Formula & Space group & Case & Method & Remark & Log10 of the diffusivity in m²/s (100 °C) & Log10 of the diffusivity in m²/s (400 °C) & Log10 of the diffusivity in m²/s (800 °C) & Activation energy of diffusion (Arrhenius slope at 400 °C) [eV] & Log10 of the diffusion prefactor D0 in m²/s (400 °C) \\
\hline
PtAl$_{2}$ & Fm$\bar{3}$m & Ar$_{i}$ migration, at rest Ar takes a site of Pt and pushes that atom out & PBEsol + harmonic transition-state theory on rescaled r2SCAN geometries and vibrations & not checked against measurements; the lowest interstitial has a host atom off its site, which may take a high barrier to reach; in the undisturbed crystal it would dissolve less, bind to vacancies much more strongly and perhaps move faster; the saddle has a very soft mode, so its vibrations are rough; one saddle of the network is mostly a move of host atoms, with an assumed prefactor; reaching this path from the most stable site may cost more & -29.0 & -19.1 & -14.5 & 1.65 & -6.7 \\
Ta$_{4}$N$_{5}$ & I4/m & O$_{i}$ migration, in the fastest direction, along [001] & RPBE + harmonic transition-state theory on rescaled r2SCAN geometries and vibrations & not checked against measurements; most of the impurity would be trapped at vacancies, so a measured diffusivity would be lower & -28.4 & -18.5 & -13.9 & 1.64 & -6.2 \\